At the rev-vdW-DF2 level, the band of the rock of CH3 bonded to N (the highest in wavenumber of 3 such; 3 modes per cell) at the reacting site after the step N-H* + Hf(NMe2)4 → N-Hf(NMe2)3* + HNMe2 on (0001)-oriented β-Si3N4 with 6.0 NH2 and 6.0 NH surface species per nm² (computational cell 1.5 nm² in area) (remark: not checked against measurements; the product may have lower forms) shows an absolute IR intensity A per cell (E-field perpendicular to the surface) of 14 km/mol.
According to DFT-PBEsol, the band of the Si-Cl stretch of Cl bonded to Si (mixed with the motion of the slab's own bonds; the lower in wavenumber of 2 such; 7 modes per cell) on Si(100)-(2×1), with one Cl on each dimer atom (1.2 nm² cell) (remark: not checked against measurements; rough, from few k-points) has an IR intensity per cell summed over both in-plane directions of 130 km/mol.
At the r2SCAN+rVV10 level, the band of the rock of NH2 bonded to Si (mixed with the motion of the slab's own bonds; 3 modes per cell) at the reacting site before the step N-H* + Hf(NEtMe)4 → N-Hf(NEtMe)3* + HNEtMe on (101)-oriented alpha-cristobalite SiO2 with 4.9 surface NH2 sites per nm² (computational cell 1.6 nm² in area) (remark: not checked against measurements; one of several forms of this termination) shows an absolute IR intensity A per cell (E-field perpendicular to the surface) of 9.4 km/mol.
According to r2SCAN+rVV10, the band of the Ge-O stretch of OH bonded to Ge (one mode per cell) at the reacting site after the step O-H* + Hf(NEtMe)4 → O-Hf(NEtMe)3* + HNEtMe on dimerized Ge(100)-(2×1) slab with one Ge–OH and one Ge–H bond per dimer (all Ge–OH on the same side of the row) (computational cell 1.3 nm² in area) (remark: not checked against measurements; this method's intensities are noisy on Si and Ge, and weak ones by twofold or more; the product may have lower forms) has an absolute IR intensity A per cell (E-field perpendicular to the surface) of 13 km/mol.
At the rev-vdW-DF2 level, the band of the skeletal bend at Hf bonded to F and six O (mixed with the Hf-O stretch of OH bonded to two Hf; skeletal bend at OH bonded to two Hf; the 4th highest in wavenumber of 4 such; one mode per cell) at the reacting site after the step O-H* + WF6 → O-WF5* + HF on hydroxylated m-HfO2(-111) with 2.3 terminal and 2.3 bridging OH groups per nm² (computational cell 1.3 nm² in area) (remark: not checked against measurements; the product may have lower forms; less sure, as it couples to atoms that were held) shows an absolute IR intensity A per cell (E-field perpendicular to the surface) of 0.1 km/mol.
At the r2SCAN+rVV10 level, the band of the bend of OH bonded to two Al (the highest in wavenumber of 3 such; one mode per cell) at the reacting site before the step O-H* + SiMe2(NMe2)2 → O-SiMe2(NMe2)* + HNMe2 on hydroxylated α-Al2O3(0001), with 15.3 bridging OH per nm² (1.4 nm² cell) (remark: not checked against measurements) shows an absolute IR intensity A per cell (E-field perpendicular to the surface) of 2.7 km/mol.